Calculated properties

At the DFT (r2SCAN) level, NaCaLuH₆ (space group P6̄) shows a volume of 10.8 Å³/atom.
According to DFT (PBEsol), YNiSi₂ (space group Amm2) has a volume of 18.6 Å³/atom.
According to LDA (VWN), CoPd₇ (space group Fm3̄m) has a density of states within about 0.2 eV of the Fermi level of 1.711 states/eV per atom, a spin polarisation near the Fermi level of -39.98 % and a largest spin moment on one atom of 2.122 μB.
According to hybrid DFT (HSE06), Sc₂CrN₃ (space group I4/mmm) (on the lattice of Sc2TiN3) has a lowest optical phonon at the zone centre (negative if imaginary) of 162.7 cm⁻¹.
According to DFT (r2SCAN), YMgRh₂Ge₂ (space group P3̄m1) has a resistivity times mean free path, ρλ (along c) of 15.71 10⁻¹⁶ Ω m².
According to DFT (r2SCAN), Hf3CN2 (space group I4/mmm) (on the lattice of Ti3CN2) has a density of states within about 0.2 eV of the Fermi level of 0.190 states/eV per atom.
At the DFT (r2SCAN) level, BaYLi₂ (space group P4/mmm) shows a lattice constant a of 4.016 Å, a lattice constant c of 8.248 Å, a density of 2.997 g/cm³, a mean distance to the nearest neighbour of 3.416 Å and a mean distance from Li to its 5 nearest neighbours of 3.329 Å.
At the HSEsol level, Mn₂Ni₃Cu (space group P4/mmm) (on the lattice of Mn2Pd3Cu) (remark: doubtful: it relaxed to a cell whose proportions differ from the given one's by over 8%) shows a density of states within about 0.4 eV of the Fermi level of 0.289 states/eV per atom and a largest spin moment on one atom of 4.465 μB.
Measurements on ZrO2 (tetragonal, P42/nmc) find a smallest direct gap of 5.87 eV (film, nanostructure, 5 nm layers in Al2O3 nanolaminate, Al2O3 absorption subtracted, optical transmission and reflection). At the mBJ level, tetragonal zirconium dioxide (-1% biaxial strain in the (100) plane) shows a calculated smallest direct gap of 5.047 eV.
At the DFT-LDA level, FeIr₇ (space group Fm3̄m) (at 10 GPa) (remark: not the ground state; doubtful) shows a density of states within about 0.2 eV of the Fermi level of 1.099 states/eV per atom.
Experimentally, AgAlTe2 (chalcopyrite, I-42d) has a band gap of 2.2 eV. According to r2SCAN0, silver aluminium telluride (space group P4₂/m) has a calculated smallest direct gap of 3.902 eV.
According to DFT (r2SCAN), SrCaBiI (space group R3m) has a lowest optical phonon at the zone centre (negative if imaginary) of 44.76 cm⁻¹, a mean lattice thermal conductivity at 300 K of 0.663 W/(m K), a lattice thermal conductivity across the c axis at 300 K of 0.725 W/(m K), a lattice thermal conductivity along the c axis at 300 K of 0.538 W/(m K) and a mean lattice thermal conductivity at 300 K with a single isotope of each element of 0.665 W/(m K).
According to PET-OMat-S (machine-learned potential), Zn₂ScSn (space group P4/mmm) has an elastic constant C44 of 35.77 GPa, a Poisson's ratio (Hill average) of 0.255, a longitudinal speed of sound in a polycrystal of 4.227 km/s, a transverse speed of sound in a polycrystal of 2.424 km/s and an elastic Debye temperature of 301.7 K.
At the hybrid DFT (HSE06) level, W5Ag (space group Cmmm) (-1% biaxial strain in the (001) plane) (remark: without LO-TO splitting) shows a highest zone-center phonon of 211 cm-1.
According to DFT (PBEsol), MoFe₂AlN (space group P4/mmm) has a magnetic moment of 0.74 μB/atom.
According to DFT (r2SCAN), Ga₄Al₃P₄As₃ (space group R3m) (remark: doubtful) has an electron effective mass of 0.40 m_e.
At the DFT (r2SCAN) level, BaNbNO₂ (space group P4mm) shows a volume of 14.7 Å³/atom.
According to DFT (PBEsol), LiZn₂GaO₄ (space group I4̄2m) (on the lattice of LiZn2AlO4) has a calculated smallest direct gap of 1.839 eV.
According to hybrid DFT (HSE06), Ca₂Zn₂SiGe (space group C2/m) has a volume of 21.7 Å³/atom.
At the hybrid DFT (HSE06) level, AgCuTl₂S₄ (space group I4̄2m) shows a calculated band gap of 0.20 eV.
At the PET-MAD-S 1.6 (machine-learned potential) level, Nb₂Ru₅Ir (space group Amm2) (remark: without LO-TO splitting) shows a highest zone-center phonon of 242 cm-1.
According to hybrid DFT (HSE06), Sr₃SnSe₄ (space group Cmmm) has a calculated band gap of 2.48 eV.
According to DFT (PBEsol), zinc-blende beryllium selenide has a static dielectric constant of 7.7.
According to DFT (PBEsol), CN (space group Pnnm) (-4.5% biaxial strain in the (010) plane, other dimensions held) has a calculated smallest direct gap of 5.093 eV.